Crystal; Space group; System; Functional; Remark; Result
Nb2S3Te; -; sheet, -0.8% uniaxial strain along a shortest lattice vector; r2SCAN; -; transverse strain in the plane 0.239 %
RbCrSe2O8; No. 147; in the RbCrS2O8 lattice; HSE06; doubtful; hole mass (harmonic mean over directions) 5.938 m_e
He; No. 225; -; MS-PBEl; -; mean electron effective mass 1.15 electron masses
ScPtAuCu; No. 47; +2.25% biaxial strain in (001), no Poisson relaxation; HSE06; -; "density of states within about 0.2 eV of the Fermi level 0.466 states/eV per atom; mean Fermi velocity 5.721 10⁵ m/s"